We ran r²SCAN on EuTl2Sb2 (No. 164) (remark: the magnetic order is undecided) and found that its magnetic moment per atom is 1.41 Bohr magnetons per atom. When Re10Ga11Si9 (No. 75) is calculated with r²SCAN, the magnetic moment per atom is 0.00 Bohr magnetons per atom. When KAcRh4As4 (No. 12) is calculated with r2SCAN+rVV10, the magnetic moment per atom is 0.00 Bohr magnetons per atom. When EuGd2O4Cl (No. 119) is calculated with r²SCAN (remark: the magnetic order is undecided), the magnetic moment per atom is 0.00 Bohr magnetons per atom. When YBiO2Br2 (No. 11) is calculated with r²SCAN, the magnetic moment per atom is 0.00 Bohr magnetons per atom. We ran r2SCAN+rVV10 on CuBeBr3 (Pmna) and found that its magnetic moment per atom is 0.00 Bohr magnetons per atom. When BaYCuTe3 (No. 63) is calculated with r2SCAN+rVV10, the magnetic moment per atom is 0.00 Bohr magnetons per atom. We ran r²SCAN on HfPtAl (No. 189) and found that its magnetic moment per atom is 0.00 Bohr magnetons per atom. We ran r2SCAN+rVV10 on Sc2MgPo2Te2 (No. 166) and found that its magnetic moment per atom is 0.00 Bohr magnetons per atom. When Cu5Hg2Ga5Cl24 (P2) is calculated with r²SCAN, the magnetic moment per atom is 0.00 Bohr magnetons per atom. We ran r2SCAN+D4 on cadmium chloride (CdCl2) (No. 58) and found that its magnetic moment per atom is 0.00 Bohr magnetons per atom. We ran r2SCAN+rVV10 on BaSrPt (No. 216) and found that its magnetic moment per atom is 0.00 Bohr magnetons per atom. When Sb2Te5O16F8 (P21/c) is calculated with HSE06+D3, the magnetic moment per atom is 0.00 Bohr magnetons per atom. When MoSi2-type Hf2Cu is calculated with r²SCAN, the magnetic moment per atom is 0.00 Bohr magnetons per atom. When Zn3Be2Te5 (No. 44) is calculated with HSE06, the magnetic moment per atom is 0.00 Bohr magnetons per atom. When CeRe2 (No. 227) is calculated with PBE, the magnetic moment per atom is 0.00 Bohr magnetons per atom. We ran r2SCAN+rVV10 on Pb3I4Br2 (No. 166) and found that its magnetic moment per atom is 0.00 Bohr magnetons per atom. We ran r²SCAN on MgZrCu2Sn2 (No. 115) and found that its magnetic moment per atom is 0.00 Bohr magnetons per atom. We ran PBE on ordered K0.5Li0.5Ir2Si2 (No. 123) and found that its magnetic moment per atom is 0.00 Bohr magnetons per atom. We ran r2SCAN+rVV10 on Ba3BiBO3 (P63/mmc) and found that its magnetic moment per atom is 0.00 Bohr magnetons per atom. We ran r2SCAN+rVV10 on NaGaI2 (No. 63) and found that its magnetic moment per atom is 0.00 Bohr magnetons per atom. We ran r2SCAN+rVV10 on K3BP2 (No. 71) and found that its magnetic moment per atom is 0.00 Bohr magnetons per atom. We ran r²SCAN on KNdTi2O6 (P4/mmm) (remark: 4f moments left out) and found that its magnetic moment per atom is 0.00 Bohr magnetons per atom. When ZnSc2Al2O7 (No. 6) is calculated with r²SCAN, the magnetic moment per atom is 0.00 Bohr magnetons per atom. When LiNbO3-type magnesium titanate (No. 161) is calculated with r²SCAN, the magnetic moment per atom is 0.00 Bohr magnetons per atom. When NdNiRuAs2 (No. 129) is calculated with r²SCAN (remark: 4f moments left out), the magnetic moment per atom is 0.00 Bohr magnetons per atom. When matlockite-type bismuth oxide iodide is calculated with vdW-DF3-opt2, the magnetic moment per atom is 0.00 Bohr magnetons per atom. When GaAlI4 (I-4) is calculated with r2SCAN+rVV10, the magnetic moment per atom is 0.00 Bohr magnetons per atom. We ran r²SCAN on CaNd2SnC (P4/mmm) (remark: 4f moments left out) and found that its magnetic moment per atom is 0.00 Bohr magnetons per atom. We ran r2SCAN+rVV10 on CaHf4C3Bi2 (No. 164) (remark: the magnetic order is undecided) and found that its magnetic moment per atom is 0.09 Bohr magnetons per atom. When Ba5Pd2H3 (C2/m) is calculated with r²SCAN, the magnetic moment per atom is 0.00 Bohr magnetons per atom. We ran r²SCAN on ScCu2PbP2 (No. 164) and found that its magnetic moment per atom is 0.00 Bohr magnetons per atom.